compound; space group; case; theory; remark; result
amorphous HfO2 with a surface fluorine density of 6.7 nm⁻²; -; N atom (bonded to N and O) of intact adsorbed N2O, areal coverage of 0.84 per square nanometer; PBEsol ΔSCF on r2SCAN+rVV10 geometries; "its lab check passed, but had no case like this; one small patch, and a learned potential made the glass; the surface is metastable, as it has a lower form; less sure, as electrons probably drifted into a level that the hole pulls down"; N 1s BE (vs. E_vac of the adsorbate-free surface, one-point calibration to experiment) 411.39 eV
gaseous YMe2(OH); -; name: hydroxodimethylyttrium; G0W0@ωB97X-D3(BJ)//ωB97X-D3(BJ); not checked against measurements; "IE of occupied level 1, numbered from the top with degenerate levels merged 8.5 eV; IE of occupied level 2, numbered from the top with degenerate levels merged 9.1 eV; IE of occupied level 3, numbered from the top with degenerate levels merged 11.4 eV; IE of occupied level 4, numbered from the top with degenerate levels merged 13.0 eV; IE of occupied level 5, numbered from the top with degenerate levels merged 15.8 eV; IE of occupied level 6, numbered from the top with degenerate levels merged 20.8 eV"
interstitial H near the interfaces of HfO2 on an interfacial SiO2 layer on Si(001); -; 2.8 Å into the amorphous SiO2 from interface 3, the second interface of SiO2 with HfO2, bonded to 1 O at charge +1, bonded to 1 Si at charge -1, Fermi level at the VBM of Si, against H2 molecules; HSE06; "one site in one model; not checked against measurements"; E_form(q = +1) -0.10 eV
amorphous In-Ga-O with In:Ga = 1:5; -; "In atom (bonded to 5 O; 3.42 Å from the defect) at interstitial H (charge -1; as a hydroxyl; nearest metals Ga at 2.2 Å, In at 2.6 Å, Ga at 2.8 Å, Ga at 2.8 Å and Ga at 3.1 Å)"; LAK on r2SCAN geometries; "such values missed their lab check, which had only other elements; a learned potential made the glass; metals trap two of the electrons, and in HSE06 such forms are almost never as stable as charge +1; includes a lasting rearrangement of the glass"; QCC C_Q for In-115 -296 MHz
the aqueous equilibrium [Pt(OH)4(H2O)2] + C3H4N2 ⇌ [Pt(C3H4N2)(OH)4(H2O)] + H2O; -; ligand, in any protonation state: pyrazole; r2SCAN-D4/SMD//B3LYP-D4 with no outer waters; not checked against measurements, and ωB97M-V/SMD's mean absolute error on binding constants is 9.3 log units; decimal logarithm of the equilibrium constant K at 25 °C 9.9
Cu3Al; Pmmn; free-standing 0.84 nm thick (100) film, with the a axis shorter than b, 4 atomic layers, 300 K, current along [001]; PBEsol on rescaled r2SCAN geometries; not checked against measurements; "ballistic conductance per unit width G/W 10.0 G₀/nm; ballistic conductance per unit area 0.930 ×10¹⁵ S/m²; per-area ballistic conductance ratio (G/A)/(G/A)_bulk 0.972; conductivity relative to bulk at the same constant relaxation time 0.922"
amorphous Ga-Zn-O with Ga:Zn = 1:2; -; "O atom (of a hydroxyl; neighbours Zn at 1.93 Å (which has 4 O), Zn at 2.01 Å (4 O); H at 0.970 Å; 0.97 Å from the defect) at interstitial H (charge +1; as a hydroxyl; nearest metals Zn at 2.5 Å, Zn at 2.7 Å, Zn at 2.8 Å, Ga at 2.8 Å and Ga at 3.1 Å), broadening of 1 eV, energy axis shifted so the ZnO peak matches experiment"; r2SCAN with a full core hole; "not checked against measurements; a learned potential made the glass; includes a lasting rearrangement of the glass"; "O K-edge absorption cross section at the 1st of 2 peaks 1.27 Mb; O K-edge XAS peak cross-section (peak 2 of 2) 0.42 Mb"
α-quartz SiO2; P3221; S on O's site next to interstitial O, charge +1, spin 1/2, about C1 symmetry, nucleus: O with 2 Si at 1.61 to 1.62 Å, 3.2 Å from the atom with the most spin; PBEsol on HSE06 geometries; -; "isotropic ¹⁷O hyperfine constant A_iso -7.15 MHz; axial component of the ¹⁷O hyperfine tensor, (A∥ − A_iso)/2 -2.48 MHz; nuclear quadrupole coupling constant of ¹⁷O -5.05 MHz; Voronoi spin population of the atom 0.019 electrons"
SiOₓ (amorphous, x = 1.75, cell formula Si40O70); -; reaction Si-O + HBr → Si-Br + H-O of one molecule with one Si-O bond, for a single 1.65 Å bond selected for its low transition-state energy, attacked Si coordinated by 3 O and 1 Si, leaving O by 2 Si, Si–O–Si angle 135°; transition-state theory on r2SCAN+rVV10; "not checked against measurements; the glass is a bond-switching model; may be several orders of magnitude too high; rough, as the saddle's unstable mode wasn't resolved; no tunnelling or back reaction"; "log10 of the reaction rate constant k in s⁻¹ at 25 °C, starting from the molecular precursor state beside the bond 2.8; log₁₀ of the pseudo-first-order rate constant per bond in s⁻¹, in equilibrium with gas at 1 bar and 25 °C -2.3"
SiH3N(CH3)2 adsorbed on Si-terminated IrSi(011) (axes b < a < c) precovered with 7.6 Si per nm²; -; 1.57 nm² cell; optB88-vdW//rev-vdW-DF2; "the same calculation in rev-vdW-DF2 missed its lab check on clean surfaces; a pose with a barely broken bond is lower; an adsorbed state may be short-lived; it may split as it lands"; change in adsorption energy relative to the clean surface (positive = weaker binding) 0.47 eV
the reaction SiH3Cl* → SiH2Cl* + H* on Si-terminated MnP-type RhSi(011) (axes b < a < c) precovered with 12.6 Si per nm²; -; 1.58 nm² cell; harmonic transition-state theory on optB88-vdW//rev-vdW-DF2; "the same calculation in rev-vdW-DF2 missed its lab check on clean surfaces' barriers; the search may have missed a lower arrangement of the layer"; "200 °C forward rate constant, log10(k/s⁻¹) 7.4; 300 °C forward rate constant, log10(k/s⁻¹) 8.1; 400 °C forward rate constant, log10(k/s⁻¹) 8.6; log10 k_b (s⁻¹ per site, unit coverages) at 300 °C 2.5; log10 of the fraction of gas-phase collisions with the surface that lead to reaction at 300 °C -3.5"
diamond (carbon); -; substitutional Mo (Mo(C)), most stable configuration of each charge state; DD-r2SCAN; -; "defect relaxation volume in charge state +1 at E_F = E_VBM 14.1 Å3; relaxation volume at charge +1, Fermi level at the bottom of the conduction band 15.0 Å3; min. slope of formation energy vs. (001) biaxial tensile strain across orientational variants of the defect, q = +1, E_F = VBM -795 meV/%; largest (most positive) strain derivative of the formation energy among defect orientations, (001) biaxial tension, charge state +1, Fermi level at the valence band maximum -623 meV/%; rate of change of the formation energy with uniaxial-stress tensile strain along [110], q = +1, Fermi energy at the valence band edge, lowest value over orientations -393 meV/%; max ∂E_form/∂ε for [110] uniaxial stress, tension positive, maximum taken over orientations, charge state q = +1, ε_F = VBM -308 meV/%"
(111) face of bare palladium; -; ordered monolayer of the amine C10H6F17N (R-NH2 → RNH2*, R = 1H,1H,2H,2H-perfluorodecyl), molecular coverage 2.54 nm⁻², 1 per periodic cell; optB88-vdW on rev-vdW-DF2 geometries; "not checked against measurements; r2SCAN+rVV10's magnetism here may be an artefact; noisy by about 0.05 eV"; work function Φ of the uncoated substrate 5.58 eV
gas-phase dissociative ionization e⁻ + YH(NMe2)2 → Y(NMe2)2⁺ + H + 2 e⁻; -; -; r2SCAN-D4//ωB97X-D3(BJ); not checked against measurements; minimum energy thermochemically required for the reaction at 0 K 8.08 eV
non-crystalline In–Ga–Zn oxide with [In]:[Ga]:[Zn] = 2:3:1; -; O atom (neighbours Ga at 1.83 Å (which has 4 O), In at 2.07 Å (6 O), In at 2.21 Å (6 O)), pristine, quenched model 3, 1 eV broadening, energies calibrated against the measured ZnO peak; LAK with a full core hole on r2SCAN geometries; "such values missed their lab check; a learned potential made the glass"; "photon energy at which the O K-edge absorption cross section first reaches 0.25 Mb 531.70 eV; centroid energy of the O K-edge absorption spectrum between 528 and 548 eV 538.62 eV; O K-edge XANES peak energy (peak 1 of 3) 533.5 eV; O K-edge XAS peak position (peak 2 of 3) 538.8 eV; oxygen K-edge NEXAFS peak position (3rd peak out of 3) 546.3 eV"
AlN(10-10), with one OH on each top Al and one H on each top N; -; "band of the Al-O stretch of OH bonded to Al (mixed with the motion of the slab's own bonds; one mode per cell) at the reacting site after the step O-H* + Hf(NMe2)4 → O-Hf(NMe2)3* + HNMe2, 0.9 nm² cell"; rev-vdW-DF2; the product may have lower forms; mean bond distance of the stretching bonds 1.751 Å
reaction 9 Cu(P(CH3)3)(acac)(g) + 9 [Al(CH3)2Cl]2(g) → Cu9Al4(s) + 9 Al(acac)Cl2(g) + 5 Al(CH3)3(g) + 9 P(CH3)3(g) + 21 CH3(g); -; acac: acetylacetonate; rev-vdW-DF2; this method missed its lab check, putting depositions too far uphill; "ΔE_rxn (electronic) 26.83 eV; free energy of reaction, ΔG_r, at 200 °C and a partial pressure of 1 bar for each gas 7.02 eV; free energy of reaction, ΔG_r, at 300 °C and a partial pressure of 1 bar for each gas 3.47 eV; free energy of reaction, ΔG_r, at 400 °C and a partial pressure of 1 bar for each gas -0.02 eV"
β-Ga2O3; C2/m; Be on Ga's site next to C on O's site, in its lowest form at each charge; DD-r2SCAN; "the pair may not be bound; not checked against measurements"; "ε(-/+) − E_v 3.86 eV; pressure derivative of the (+1/-1) level position above the valence-band maximum -13 meV/GPa; pressure coefficient of the (+1/-1) transition level relative to the conduction band, as depth below the CBM 58 meV/GPa"
clean GaN(10-10); -; "F atom (bonded to Mo, and to Ga of the surface; F-Mo 2.10 Å, F-surface Ga 1.95 Å) of intact adsorbed MoF6, areal coverage of 1.01 per square nanometer"; r2SCAN on r2SCAN+rVV10 geometries; -; "ground-state q_Bader(F) -0.71 e; net Bader charge of the core-ionized fluorine atom, core-hole charge included -0.02 e; increase in the adsorbate's Bader electron population with the core hole (an overestimate of the charge transfer) 0.28"
amorphous In-Ga oxide (In:Ga = 1:1); -; "In atom (bonded to 6 O; 3.29 Å from the defect) at interstitial H (charge -1; as a hydroxyl; nearest metals Ga at 2.6 Å, In at 2.7 Å, In at 2.9 Å, In at 2.9 Å and Ga at 2.9 Å)"; LAK on r2SCAN geometries; "such values missed their lab check, which had only other elements; a learned potential made the glass; metals trap two of the electrons, and in HSE06 such forms are almost never as stable as charge +1"; QCC C_Q for In-115 245 MHz
one additional Ir atom in normal-density a-SiO2 (bond-switching model); -; in charge state +1, E_F = (E_VBM + E_CBM)/2, averaged over the most favourable site per cell; HSE06 on r2SCAN geometries; "not checked against measurements; the glass is a bond-switching model"; solution energy (atomic Ir reference) -1.36 eV
wurtzite indium nitride; -; Hf replacing In (Hf(In)), defects of charge +1 at 1×10²⁰ cm⁻³, no scattering by free electrons or holes, mean over crystal directions; r2SCAN + T-matrix and Boltzmann transport; "this method missed its lab check on dopants that give free carriers; the defect's scattering is probably a little low"; "lattice thermal conductivity (T = 300 K, boundary mean free path Λ_b = 20 nm) 11.7 W m⁻¹ K⁻¹; lattice thermal conductivity (T = 300 K, boundary mean free path Λ_b = 100 nm) 31.0 W m⁻¹ K⁻¹; lattice thermal conductivity (T = 300 K, boundary mean free path Λ_b = 1000 nm) 64.5 W m⁻¹ K⁻¹"
non-crystalline In–Ga–Zn oxide with [In]:[Ga]:[Zn] = 1:3:2; -; "O atom (bonded to 2 In and 2 Ga; 3.02 Å from the defect) at an O vacancy (charge 0; the missing O was bonded to 2 Ga and 1 Zn; nearest metals Ga at 1.5 Å, Ga at 1.5 Å, Zn at 2.0 Å, Ga at 2.9 Å and Zn at 3.5 Å)"; r2SCAN; "such values missed their lab check; a learned potential made the glass"; "¹⁷O quadrupolar coupling constant C_Q -3.76 MHz; asymmetry η_Q of the quadrupole coupling tensor 0.39"
interstitial O near the interface of amorphous HfO2 on amorphous Al2O3; -; 1.5 Å into the amorphous Al2O3 from interface 1, bonded to 2 O at charge +2, bonded to 2 Al + 1 Hf at charge -2; TASK; "one site in one model; a metastable level in HSE06; the glass itself may hold the carrier; not converged with the cell's size; the same calculation in HSE06 missed its lab check"; -1/-2 CTL referenced to the VBM of amorphous HfO2 0.65 eV
Al(C2H5)3 adsorbate on the RhAl(110) slab with mixed Al–Rh termination and a pre-existing Cl adlayer of 5.9 atoms/nm²; -; cell cross-section 1.01 nm^2; rev-vdW-DF2; "the layer rearranges into a higher form than its reference, and a lower one may exist; it may split as it lands"; "net Bader charge of the adsorbate 0.48 e; Δφ on adsorption -0.68 eV; harmonic ν_max of the adsorbate 3048 cm⁻¹"
the reaction Ni(CH2CHCH2)(Cp)* → Ni(Cp)* + CH2CHCH2* on Si-terminated NiSi2(111) precovered with 15.6 Ni per nm²; -; 1.15 nm² cell; harmonic transition-state theory on optB88-vdW//rev-vdW-DF2; "the same calculation in rev-vdW-DF2 missed its lab check on clean surfaces' barriers; DFT didn't follow the whole path"; "200 °C forward rate constant, log10(k/s⁻¹) 6.6; 300 °C forward rate constant, log10(k/s⁻¹) 7.8; 400 °C forward rate constant, log10(k/s⁻¹) 8.6; log10 k_b (s⁻¹ per site, unit coverages) at 300 °C 3.8; log10 of the fraction of gas-phase collisions with the surface that lead to reaction at 300 °C 0.0"
amorphous Ga-Zn-O with Ga:Zn = 1:5; -; "O atom (bonded to 4 Zn; 3.66 Å from the defect) at interstitial H (charge -1; as a hydroxyl; nearest metals Zn at 2.2 Å, Zn at 2.3 Å, Zn at 2.3 Å, Zn at 2.4 Å and Zn at 2.5 Å)"; r2SCAN; "not checked against measurements; a learned potential made the glass; it may ionize in a larger cell; metals trap two of the electrons, and in HSE06 such forms are almost never as stable as charge +1; without the cell's charged background, about 0.2 eV higher per unit of positive charge; with the core hole its sign may differ"; "O 1s BE shift (initial state only) vs. mean O BE of the defect-free film 0.29 eV; initial-state O 1s core-level binding energy shift relative to the same atom in the defect-free structure -0.01 eV"
hydroxylated monoclinic ZrO2(-111), with 4.5 bridging OH per nm²; -; "surface Zr atom (bonded to H and 6 O; 1.2 Å below the adsorbate-free surface's top heavy atom) beside intact adsorbed Si2H6, coverage 0.75 per nm²"; r2SCAN ΔSCF on r2SCAN+rVV10 geometries; "its lab check passed, but had no case like this; its calibration, in a metal, may not carry over; a bond of the surface opens; less sure for a transition metal in a compound"; Zr 3d5/2 BE (vs. E_vac of the adsorbate-free surface, one-point calibration to experiment) 186.14 eV
sapphire (alumina); -; complex formed by C replacing O and F replacing O (C(O)–F(O)), charge +1, spin 1, about C1 symmetry, nucleus: Al with 5 O at 1.85 to 1.99 Å and 1 C at 1.97 Å, 1.97 Å from the atom with the most spin; HSE06; "the ground state is unsure; the isotropic part lacks core polarization"; "isotropic hyperfine parameter a for ²⁷Al 12.1 MHz; ²⁷Al anisotropic hyperfine constant b (A∥ = a + 2b) 4.26 MHz"
gaseous TeMe(CF3); -; name: methyl(trifluoromethyl)tellurium; G0W0@ωB97X-D3(BJ)//ωB97X-D3(BJ); not checked against measurements; "IE of occupied level 8, numbered from the top with degenerate levels merged 17.8 eV; IE of occupied level 9, numbered from the top with degenerate levels merged 20.0 eV; IE of occupied level 10, numbered from the top with degenerate levels merged 20.5 eV; IE of occupied level 11, numbered from the top with degenerate levels merged 23.2 eV; IE of occupied level 12, numbered from the top with degenerate levels merged 23.8 eV; IE of occupied level 13, numbered from the top with degenerate levels merged 38.0 eV"
metathesis reaction ReF6 + AlH3 → ReHF5 + AlH2F in the gas phase; -; -; transition-state theory with Eckart tunneling on CCSD(T)//ωB97X-D3(BJ); "not checked against measurements; overstated, as the saddle lies below the reactants; strong spin-orbit coupling is left out; its basis overbinds saddles with such heavy atoms, so the barrier is probably too low"; "log10 of the high-pressure-limit rate constant (cm³ molecule⁻¹ s⁻¹) at 100 °C -13.3; log10 of the high-pressure-limit rate constant (cm³ molecule⁻¹ s⁻¹) at 200 °C -13.3; log10 of the high-pressure-limit rate constant (cm³ molecule⁻¹ s⁻¹) at 300 °C -13.3; log10 of the high-pressure-limit rate constant (cm³ molecule⁻¹ s⁻¹) at 400 °C -13.3"
cubic BAs; F-43m; Cu on B's site, charge -2, atom: As with 3 B at 2.05 Å and 1 Cu at 2.21 Å, 2.2 Å from the defect; HSE06 ΔSCF on r2SCAN geometries; "such values missed their lab check; one k-point can split like atoms by about 0.3 eV"; As 3d BE shift vs. pristine crystal -1.88 eV